DFT results

At the HSE06 on r2SCAN geometries level, an In atom (bonded to 6 O; 2.69 Å from the defect) at interstitial H (charge -1; as a hydroxyl; nearest metals In at 2.7 Å, In at 2.7 Å, Ga at 2.9 Å, In at 3.0 Å and In at 3.0 Å) in amorphous indium gallium oxide with an atomic In:Ga ratio of 1:1 (remark: such values missed their lab check, which had only other elements; a learned potential made the glass; metals trap two of the electrons, and in HSE06 such forms are almost never as stable as charge +1) shows a ¹¹⁵In nuclear quadrupole coupling constant (C_Q) of -142 MHz.
According to r2SCAN, an In atom (bonded to 5 O; to 6 O without the defect; 2.01 Å from the defect) at an O vacancy (charge 0; the missing O was bonded to 3 In; nearest metals In at 1.7 Å, In at 1.9 Å, In at 2.0 Å, Zn at 3.1 Å and Zn at 3.4 Å) in low-density a-InGaZnO<sub>4</sub> model with ρ = 4.75 g·cm⁻³ (remark: such values missed their lab check, which had only other elements; a learned potential made the glass) has a ¹¹⁵In nuclear quadrupole coupling constant (C_Q) of -257 MHz and an EFG asymmetry parameter η of 0.46.